formula; case; theory; remark; result
4H-silicon carbide; Si-site vanadium neighboring a C-site vacancy, 4H phase, S = 1/2 center at the C h site and Si k site, net charge +2 e, local symmetry close to Cs; r²SCAN on HSE06 geometries; -; "net spin on all the C atoms -0.04 electrons; net spin on all the Si atoms 0.07 electrons; net spin on all the V atoms 0.97 electrons"
cubic diamond (carbon); N-S pair (N_C–S_C), Q = 0, S = 1/2, point group ~Cs; HSE06; this charge is never the stable one; "net spin on all the C atoms 0.71 electrons; net spin on all the N atoms 0.02 electrons; net spin on all the S atoms 0.27 electrons"